{"compound": "ruthenium", "space_group": "P63/mmc", "system": "F–F complex, with each F sitting off-centre in its own Ru vacancy,, 96-site supercell", "method": "DFT (r2SCAN)", "remark": "this method missed its lab check on indium's pairs in Cu and Ag; may include binding to the vacancy beside F; the two sharing one site, which wasn't tried, may be lower", "binding energy (most stable structure identified, positive for attraction and negative for repulsion) [eV]": 1.528}
{"compound": "nickel monosilicide", "space_group": "Pnma", "system": "interstitial hydrogen paired with off-centre substitutional oxygen on the nickel site, MnP type structure, 96-site supercell", "method": "DFT (r2SCAN)", "remark": "not checked against measurements; may include binding to the vacancy beside O", "binding energy (most stable structure identified, positive for attraction and negative for repulsion) [eV]": 0.461}
{"compound": "molybdenum", "space_group": "Im-3m", "system": "Si_Mo-C_i pair, 108-site supercell, 3.54 Å apart, sharing 2 host neighbours, C beside 6 Mo", "method": "RPBE on rescaled r²SCAN geometries", "remark": "not checked against measurements; the interaction reaches far, so further shells and periodic images may matter", "binding energy Eb (positive values indicate an attractive interaction) [eV]": 0.090}
{"compound": "copper", "space_group": "Fm-3m", "system": "Co_Cu-H_i pair, 108-site supercell, 1.82 Å apart, sharing 4 host neighbours, H beside 5 Cu", "method": "PBEsol on rescaled r²SCAN geometries", "remark": "not checked against measurements", "binding energy Eb (positive values indicate an attractive interaction) [eV]": 0.209}
{"compound": "aluminum", "space_group": "Fm-3m", "system": "W_Al-O_i pair, 108-site supercell, 4.31 Å apart, sharing 1 host neighbour, O beside 4 Al", "method": "PBEsol on rescaled r²SCAN geometries", "remark": "not checked against measurements; may not be converged with the k-mesh", "binding energy Eb (positive values indicate an attractive interaction) [eV]": 0.043}